[RPBE//rev-vdW-DF2] Rh(CH₂CHCH₂)₂ adsorbed on Rh(111) with a precoverage of 5.7 CO nm⁻², 1.57 nm² cell (remark: the same calculation in rev-vdW-DF2 missed its lab check on clean surfaces): formation energy with Rh(s), CH₄(g) and H₂(g) as reference states = 7.46 eV
[r2SCAN+rVV10//rev-vdW-DF2] adsorbed SiH₃SiHSiH₃ on tetragonal MoSi₂(112) (Si termination, Si precoverage 16.9 nm⁻²), 1.24 nm² cell (remark: the same calculation in rev-vdW-DF2 missed its lab check on clean surfaces; the surface itself rearranges; the layer rearranges into a lower form than its reference; the layer has a lower arrangement that the search missed): energy of formation from SiH₄(g) and H₂(g) = -1.23 eV, adsorption energy penalty vs. the clean surface (positive = weaker binding) = -0.13 eV
[HISS] single N-for-O substitution in an amorphous oxide with cation composition In:Ga:Zn = 5:1:6, mean over sites, Fermi level at the conduction band minimum, against ½N2 and ½O2 (remark: a learned potential made the glass; not checked against measurements, and a related check on crystals missed; a single hole may be bound too weakly): formation energy in charge state 0 = 4.78 eV
[rev-vdW-DF2] CNH₂* on the Ni-terminated δ-Ni₂Si(100) surface (axes b < a < c) (remark: this method missed its lab check): formation energy E_f with respect to gaseous CH₄, NH₃ and H₂ = 1.71 eV
[HISS] interstitial F in amorphous In-Ga-Zn oxide (In:Ga:Zn = 3:2:1), at a site where it rests at charge -1 as a fluoride ion, with F bonded to Ga at 2.04 Å, Zn at 2.22 Å, In at 2.26 Å, Fermi level at the conduction band minimum, against ½F2 (remark: a learned potential made the glass; not checked against measurements; one site in one model): formation energy in charge state -1 = -3.74 eV
[r2SCAN+rVV10//rev-vdW-DF2] IrCl/IrSi(011), Si-terminated, axes b < a < c (remark: the same calculation in rev-vdW-DF2 missed its lab check): formation energy with Ir(s), HCl(g) and H₂(g) as reference states = -0.25 eV
[r2SCAN] low-density amorphous InGaZnO₄ (mass density 4.75 g/cm³) containing an O_i defect, at a site where it rests at charge 0 as a peroxide ion, with O bonded to Zn at 1.92 Å, In at 2.20 Å, and O bonded to In at 2.14 Å, In at 2.31 Å, Fermi level at the conduction band minimum, against ½O2 (remark: a learned potential made the glass; not checked against measurements, and a related check on crystals missed; a single hole may be bound too weakly; one site in one model; includes a lasting rearrangement of the glass): formation energy in charge state -1 = 0.24 eV
[optB88-vdW//rev-vdW-DF2] cyclo-CCHCHCHCH adsorption structure on Ir(111) (remark: the same calculation in rev-vdW-DF2 missed its lab check): energy of formation from CH₄(g) and H₂(g) = 4.94 eV
[r2SCAN] the Al vacancy on fcc Al(210), ideal cut (remark: not checked against measurements; this ideal face wouldn't be stable in equilibrium): formation energy referenced to the bulk = 0.02 eV
[rev-vdW-DF2] WO(CH3)F3 adsorbed on W(110) (remark: this method missed its lab check; some starts fell apart, so it may be short-lived): formation energy with W(s), CH₄(g), HF(g), H₂O(g) and H₂(g) as reference species = -3.70 eV
[optB88-vdW//rev-vdW-DF2] CHOH* on Ni(111) (remark: the same calculation in rev-vdW-DF2 missed its lab check): formation energy E_f with respect to gaseous CH₄, H₂O and H₂ = 1.46 eV
[optB88-vdW//rev-vdW-DF2] cyclo-C(CHCH)CHCHCHCHCH adsorption structure on Ru(10-15) (remark: the same calculation in rev-vdW-DF2 missed its lab check): energy of formation from CH₄(g) and H₂(g) = 5.72 eV
[optB88-vdW//rev-vdW-DF2] adsorbed Al(CH₃)Cl on Al-terminated Al₃Ta(110) (remark: the same calculation in rev-vdW-DF2 missed its lab check): formation energy relative to Al(s), CH₄(g), HCl(g) and H₂(g) = -1.60 eV
[optB88-vdW//rev-vdW-DF2] Ti(N(CH3)2)3 adsorbed on N/Ti-terminated TiN(100) (remark: the same calculation in rev-vdW-DF2 missed its lab check): formation energy relative to Ti(s), CH₄(g), NH₃(g) and H₂(g) = 1.77 eV
[HISS] interstitial O₂ molecule in a-InZnO with In:Zn = 1:3, at a site beside a void where it rests at charge 0 as a triplet O2 molecule, with O bonded to no metal, and O bonded to Zn at 2.30 Å, Fermi level at the conduction band minimum, against O2 gas (remark: a learned potential made the glass; not checked against measurements, and a related check on crystals missed; without dispersion; one site in one model): formation energy in charge state 0 = 1.36 eV, formation energy in charge state -1 = 0.35 eV, formation energy in charge state -2 = -0.50 eV
[optB88-vdW//rev-vdW-DF2] NH₂NH* on F-precovered Mo(110), 7.1 F nm⁻², 1.12 nm² cell (remark: the same calculation in rev-vdW-DF2 missed its lab check on clean surfaces; the layer rearranges into a higher form than its reference, and a lower one may exist): energy of formation from NH₃(g) and H₂(g) = -0.13 eV, adsorption energy penalty vs. the clean surface (positive = weaker binding) = 0.27 eV
[RPBE//rev-vdW-DF2] CH₃NCH adsorbed on the Al/Sc-terminated Al₃Sc(111) surface (remark: the same calculation in rev-vdW-DF2 missed its lab check): formation energy E_f with respect to gaseous CH₄, NH₃ and H₂ = 2.69 eV
[DD-PBE0] single N-for-O substitution in an amorphous oxide with cation composition In:Ga:Zn = 1:1:2, at an O site originally bonded to Ga at 1.86 Å, Ga at 1.88 Å, Zn at 1.99 Å, Fermi level at the conduction band minimum, against ½N2 and ½O2 (remark: a learned potential made the glass; not checked against measurements, and a related check on crystals missed; one site in one model): formation energy in charge state -1 = 3.32 eV
[HISS] O-vacancy defect near the interface of an amorphous SiO₂ film on amorphous InGaZnO₄, 1.6 Å into the amorphous SiO2 from interface 1, at a site bonded to 2 Si + 1 Zn, Fermi level at the VBM of amorphous InGaZnO4, against O2 molecules (remark: one site in one model; a nearby site is lower; a lower state of another sort isn't counted; not checked against measurements): defect formation energy in charge state +1 = 4.34 eV
[DD-PBE0] interstitial O₂ molecule in a-GaZnO with Ga:Zn = 1:2, at a site beside a void where it rests at charge 0 as a triplet O2 molecule, with O bonded to no metal, and O bonded to no metal, Fermi level at the conduction band minimum, against O2 gas (remark: a learned potential made the glass; not checked against measurements, and a related check on crystals missed; without dispersion; one site in one model; includes a lasting rearrangement of the glass): formation energy in charge state -2 = -2.20 eV
[PBEsol on r2SCAN geometries] NbC (Fm-3m, no. 225), neutral missing carbon atom (v_C) (remark: not checked against measurements; the ideal crystal is unstable in this method): formation energy relative to diamond = -0.06 eV
[r2SCAN] Cl_i defect in amorphous In-Ga oxide, cation ratio In:Ga = 1:1, at a site where it rests at charge -1 as a chloride ion, with Cl bonded to In at 2.47 Å, In at 2.80 Å, Fermi level at the conduction band minimum, against ½Cl2 (remark: a learned potential made the glass; not checked against measurements; one site in one model; includes a lasting rearrangement of the glass): formation energy in charge state -1 = -0.31 eV
[r2SCAN+rVV10//rev-vdW-DF2] ring-C6 adsorbed on Ni/Si-terminated NiSi(111), ring-C6: a ring of bare carbon atoms (remark: the same calculation in rev-vdW-DF2 missed its lab check; the surface itself rearranges): energy of formation from CH₄(g) and H₂(g) = 11.38 eV
[HISS] interstitial O₂ molecule in a-InGaO with In:Ga = 1:5, at a site beside a void where it rests at charge 0 as a triplet O2 molecule, with O bonded to no metal, and O bonded to no metal, Fermi level at the conduction band minimum, against O2 gas (remark: a learned potential made the glass; not checked against measurements, and a related check on crystals missed; without dispersion; one site in one model; includes a lasting rearrangement of the glass): formation energy in charge state -1 = -0.25 eV, formation energy in charge state -2 = -1.17 eV
[DD-PBE0] F_i in a-In-Ga-Zn-O (In:Ga:Zn = 2:2:1), at a site where it rests at charge -1 as a fluoride ion, with F bonded to Zn at 1.99 Å, In at 2.20 Å, In at 2.41 Å, Fermi level at the conduction band minimum, against ½F2 (remark: a learned potential made the glass; not checked against measurements; one site in one model): formation energy in charge state -1 = -3.26 eV
[optB88-vdW//rev-vdW-DF2] Mo((CH3)3CN)2(CH3NCH2)(N(CH3)2) adsorbed on Si-terminated Mo3Si(110) (remark: the same calculation in rev-vdW-DF2 missed its lab check): formation energy relative to Mo(s), CH₄(g), NH₃(g) and H₂(g) = 7.31 eV
[DD-PBE0] O_i in a-In-Ga-Zn-O (In:Ga:Zn = 1:4:1), at a site where it rests at charge 0 as a peroxide ion, with O bonded to Ga at 1.90 Å, Zn at 2.00 Å, and O bonded to Ga at 2.00 Å, Ga at 2.18 Å, Fermi level at the conduction band minimum, against ½O2 (remark: a learned potential made the glass; not checked against measurements, and a related check on crystals missed; a single hole may be bound too weakly; one site in one model): formation energy in charge state -1 = -0.97 eV
[r2SCAN+rVV10//rev-vdW-DF2] TiCp adsorbed on Si-terminated C54-TiSi2(111) (remark: the same calculation in rev-vdW-DF2 missed its lab check): formation energy with Ti(s), CH₄(g) and H₂(g) as reference states = 3.68 eV
[RPBE//rev-vdW-DF2] Hf(HN(CH3)2)(NH2)Cp adsorbed on Hf/N-terminated HfN(100) (remark: the same calculation in rev-vdW-DF2 missed its lab check; the program warned about an electronic state): formation energy relative to Hf(s), CH₄(g), NH₃(g) and H₂(g) = 7.43 eV
[RPBE//rev-vdW-DF2] adsorbed CH₂NC on the Ru/Si-terminated (110) surface of CsCl-type RuSi (remark: the same calculation in rev-vdW-DF2 missed its lab check): formation energy E_f with respect to gaseous CH₄, NH₃ and H₂ = 4.56 eV
[r2SCAN+rVV10//rev-vdW-DF2] cyclo[CCHCH₂CHCHCHCHCH] adsorbate on Al-terminated CuAl₂(001) in the θ phase (remark: the same calculation in rev-vdW-DF2 missed its lab check): energy of formation from CH₄(g) and H₂(g) = 9.86 eV
[HISS] interstitial Cl in amorphous In-Ga oxide (In:Ga = 3:1), at a site where it rests at charge -1 as a chloride ion, with Cl bonded to In at 2.63 Å, In at 2.72 Å, In at 2.84 Å, Fermi level at the conduction band minimum, against ½Cl2 (remark: a learned potential made the glass; not checked against measurements; one site in one model): formation energy in charge state -1 = -0.42 eV